We ran HSE06 on monoclinic BiSb$_3$W$_2$O$_{12}$ in No. 8 (remark: doubtful: it includes the strain energy of another functional's geometry) and found that its enthalpy of mixing ΔH$_{mix}$ from the C2/m end members Bi$_2$WO$_6$ and Sb$_2$WO$_6$ is 8.553 meV/atom.